Crystal; Method; Remark; Result
Fm-3m SnTe(100) on C2/m As2Te3(201); r²SCAN+rVV10; -; "work of separation per unit area 0.323 J m-2; closest atomic contact across the interface 3.11 Å; interfacial dipole shift -0.169 eV"
FePd(001) deposited on Ba3P2O8(01-15); r²SCAN+rVV10; this method failed a lab check: work of separation; work of separation per unit area 1.23 J m-2
ZrGe2(021) deposited on Au(111); r²SCAN+rVV10; -; "work of separation per unit area 2.04 J m-2; closest atomic contact across the interface 2.47 Å; work function difference (ZrGe2 minus Au) -0.483 eV"
tetragonal HfO2(100) deposited on HfSiO4(101); r²SCAN+rVV10; -; "work of separation per unit area 2.61 J m-2; closest atomic contact across the interface 2.01 Å; interfacial dipole shift 0.194 eV"
Pd7Se2(10-1) deposited on Pd4Se(001), lattice match 2; r²SCAN+rVV10; -; "work of separation per unit area 2.90 J m-2; closest atomic contact across the interface 2.47 Å; work function difference (Pd7Se2 minus Pd4Se) 0.166 eV"
LaSn3(110) deposited on AlAs(110); r²SCAN+rVV10; this method failed a lab check: work of separation; work of separation per unit area 0.987 J m-2
NiGe(001) deposited on KAlF4(001); r²SCAN+rVV10; this method failed a lab check: work of separation; work of separation per unit area 0.189 J m-2
TcP3(100) deposited on ferroelectric orthorhombic HfO2(100); r²SCAN+rVV10; -; "work of separation per unit area 0.817 J m-2; closest atomic contact across the interface 1.64 Å; interfacial dipole shift 0.357 eV"
Fm-3m ScN(100) on Fd-3m Si(110), fit 2; r²SCAN+rVV10; -; "work of separation per unit area 1.59 J m-2; closest atomic contact across the interface 1.79 Å; interfacial dipole shift -1.44 eV"
Pb2O3(10-1) deposited on LaInO3(100); r²SCAN+rVV10; -; "work of separation per unit area 1.86 J m-2; closest atomic contact across the interface 2.15 Å; interfacial dipole shift 0.203 eV"
YCuO2(11-20) deposited on InN(11-20), lattice match 2; r²SCAN+rVV10; -; "work of separation per unit area 1.51 J m-2; closest atomic contact across the interface 2.13 Å; interfacial dipole shift -1.51 eV"
Im-3m V(110) on P-6m2 WC(11-20), fit 4; r²SCAN+rVV10; -; "work of separation per unit area 5.87 J m-2; closest atomic contact across the interface 2.09 Å; work function difference (V minus WC) 0.120 eV"